HSE06 on r2SCAN+rVV10 geometries predicts that Si-doped monoclinic HfO₂ (P21/c) with 6.25% of cation sites substituted (polar-phase (001) in-plane lattice, ε_∥ = -2%, this phase in its lowest-energy epitaxial orientation, single quasirandom Hf₃₀Si₂O₆₄ supercell) (remark: not checked against measurements) has a calculated energy band gap (counting any defect levels) of 5.45 eV.
DFT-HSE06 predicts that C-doped tetragonal HfO₂ (P42/nmc) with 3.12% of the cation sites substituted (relaxed lattice parameters and positions (zero stress), one Hf₃₁CO₆₄ SQS, no configurational averaging) (remark: not checked against measurements; the tetragonal cell is distorted, and is tetragonal only on average) has a calculated energy band gap (counting any defect levels) of 6.15 eV.
HSE06 on r2SCAN+rVV10 geometries gives SrTiO₃ (perovskite, 4 f.u. cell, 1 Zr in place of Ti) (SG P1, stress = 0) (remark: not checked against measurements; its symmetry isn't settled) a calculated energy band gap of 3.69 eV.
DFT (LDA) predicts that monolayer CuInP₂S₆ in the CuInP₂S₆-type structure (initially polar structure relaxed under +4% biaxial strain, P pointing up) (remark: not checked against measurements) has a calculated energy band gap of 1.36 eV.